crystal & case & theory & remark & total electron-impact ionization cross section at 8 eV [Å²] & total electron-impact ionization cross section at 10 eV [Å²] & total electron-impact ionization cross section at 12 eV [Å²] & total electron-impact ionization cross section at 15 eV [Å²] & total electron-impact ionization cross section at 20 eV [Å²] & total electron-impact ionization cross section at 30 eV [Å²] \\
\hline
gaseous MoCp2(OMe)2 & name: bis(cyclopentadienyl)dimethoxomolybdenum & binary-encounter-Bethe (BEB) theory on G0W0 levels//ωB97X-D3(BJ) & not checked against measurements & 0.506 & 1.92 & 4.31 & 8.78 & 17.5 & 30.0 \\
gaseous V(OMe)2 & name: dimethoxovanadium & binary-encounter-Bethe (BEB) theory on G0W0 levels//ωB97X-D3(BJ) & not checked against measurements & 0.0418 & 0.351 & 1.12 & 2.49 & 5.43 & 9.61 \\